Computed values

Zr6AgBi [Fmmm]
functional: r²SCAN
electrons per atom (filled shells, Zr 4d): 3.1
band centre from the Fermi level (filled shells, Zr 4d): -1.22 eV
electrons per atom (filled shells, Ag 4d): 9.7
band centre from the Fermi level (filled shells, Ag 4d): -5.03 eV
electrons per atom (filled shells, Bi 6s): 1.6
band centre from the Fermi level (filled shells, Bi 6s): -11.72 eV

Cs2TlPb2F7 [C2/m]
functional: r²SCAN
electrons per atom (filled shells, Pb 6s): 1.8
band centre from the valence band top (filled shells, Pb 6s): -5.15 eV
electrons per atom (filled shells, Pb 6p): 0.8
band centre from the valence band top (filled shells, Pb 6p): -4.02 eV
electrons per atom (filled shells, F 2p): 5.7
band centre from the valence band top (filled shells, F 2p): -3.14 eV